Computed values

| Formula | Symmetry | System | Method | Remark | Result |
|---|---|---|---|---|---|
| monoclinic LiAuP2 (lithium gold phosphide) | Cc | Cu at the Au position, substitution level 1/10 | hybrid DFT (HSE06) | - | energy of substitution 0.4 eV |
| D022 Pd3In | - | - | r2SCAN+rVV10 | doubtful: the average over energy may be far from the value at the Fermi level itself, and can even change the other way | near-Fermi-level density of states (DOS, window half-width ≈ 0.4 eV) 0.486 states/eV per atom |
| monoclinic KIBr6 | C2/m | Rb at the K position, substitution level 1/4 | hybrid DFT (HSE06) | - | energy of substitution -0.1 eV |
| orthorhombic NiHfAs2 (nickel hafnium arsenide) | Pnma | - | SevenNet-0 (machine-learned potential) | - | V/N 17 A^3/atom |
| CoNiCu2 | R3m | (11-20) surface, 3.7 Å film | DFT (PBEsol) | - | mean NN distance 2.354 Å; slab thickness between the outermost nuclei 2.437 Å; min. internuclear distance 2.153 Å |
| hexagonal MnFe6Ge (manganese iron germanide) | P-6m2 | - | DFT (PBEsol) | doubtful | lattice parameter along the a axis 4.962 Å; cell length c 4.006 Å |
| trigonal IrAg2CuAl4 intermetallic | P3m1 | Au at the Ir position, substitution level 1/4 | DFT (r2SCAN) | - | lattice parameter along the a axis 4.257 Å; cell length c 8.086 Å; average distance from the dopant site to its 11 nearest neighbors 2.771 Å; ΔV/V (per-atom volumes) 1.001 % |
| orthorhombic Pd2Al intermetallic | Pnma | Au at the Pd position (site 2 of 2), substitution level 1/16 | PET-OMAD-S (machine-learned potential) | - | energy of substitution 0.6 eV |
| In4As3Sb | Pmm2 | - | vdW-DF3-opt2 | - | calculated HOMO-LUMO energy gap ΔE_HL 0.000 eV |
| scheelite LiLuF4 | - | - | DFT (r2SCAN) | - | heat of formation -4.0 eV per atom |
| cubic Ti6CSb2 | Fm-3m | (101) slab, thickness t = 4.8 Å | DFT (PBEsol) | - | surface energy σ 1.6 J/m² |
| tetragonal TiCoAgAl intermetallic | P4mm | (110) slab, thickness t = 8.0 Å | DFT (r2SCAN) | - | mean NN distance 2.482 Å; slab thickness between the outermost nuclei 6.257 Å; min. internuclear distance 2.314 Å |
| Zr3Ti5N8 | F222 | B substituting for N (site 2 of 5), 1 in 16 | hybrid DFT (HSE06) | - | energy of substitution 2.2 eV |
| cinnabar-type HgSe | - | C at the Se position, substitution level 1/12 | rVV10 | - | energy of substitution 5.1 eV |
| FeCo5 | P4/mmm | (110) surface, 6.9 Å film | TM | - | total magnetic moment per atom 1.9 μB/atom |
| orthorhombic SnGe2Se2Te | Cmc21 | (110) slab, thickness t = 17.1 Å | hybrid DFT (HSE06) | - | mean NN distance 2.635 Å; slab thickness between the outermost nuclei 16.01 Å; min. internuclear distance 2.515 Å |
| Ba5Ga | P4/mmm | - | PET-MAD-S 1.6 (machine-learned potential) | - | V/N 52 A^3/atom |
| Sc3HfCu2 | P4/mmm | - | r2SCAN+SOC | - | calculated band gap 0.0 eV |
| Pd9CuZn2 | P4/mmm | Al substituting for Zn, 1 in 8 | optB88-vdW | - | near-Fermi-level density of states (DOS, window half-width ≈ 0.4 eV) 0.835 states/eV per atom |
| rhombohedral Lu8O8H3F5 | R3m | - | hybrid DFT (HSE06) | - | m_e* 1.61 m_e |
| monoclinic CaSnP2O8 | C2/m | - | DFT (r2SCAN) | - | m_e* 0.66 m_e |
| monoclinic V2CoNi3 intermetallic | C2 | - | DFT (r2SCAN) | - | V/N 11 A^3/atom |
| orthorhombic Sc3FeC4 (scandium iron carbide) | Immm | (100) slab, thickness t = 5.0 Å | HISS | doubtful: it includes the strain energy of another functional's geometry | surface energy σ 2.1 J/m² |
| Ba3InSb2O9 | P-3m1 | Cs substituting for Ba (site 1 of 2), 16.7% Cs | hybrid DFT (HSE06) | - | near-Fermi-level density of states (DOS, window half-width ≈ 0.4 eV) 0.032 states/eV per atom |